Computed values

* SnSrGeO5 (C2/c): DFT-r2SCAN formation energy -2.3 eV/atom
* ZrGeSi (Cmcm): DFT-r2SCAN formation energy -0.6 eV/atom
* NdLiCl4 (I41/a): r²SCAN+rVV10 formation energy -2.5 eV/atom
* Hf4AlC2 (Cmcm): DFT-r2SCAN formation energy -0.7 eV/atom
* Tc6Ru2H (Fm-3m): DFT-r2SCAN formation energy 0.0 eV/atom
* CdHgO2 (C2/m): r²SCANh formation energy -0.8 eV/atom
* MAB phase manganese aluminium boride: DFT-r2SCAN formation energy -0.4 eV/atom
* AlCd2AgTe4 (I-42m): DFT-r2SCAN formation energy -0.5 eV/atom
* MgAs2O4 (P42/mbc): DFT-r2SCAN formation energy -1.8 eV/atom
* TmZnGe (P63/mmc): DFT-r2SCAN formation energy -0.7 eV/atom
* AlB2-type titanium diboride (P6/mmm): DFT-r2SCAN formation energy -1.1 eV/atom [expt.: formation enthalpy -70 kcal/mol (hexagonal)]
* Zn3In2Se6 (R3): DFT-r2SCAN formation energy -0.8 eV/atom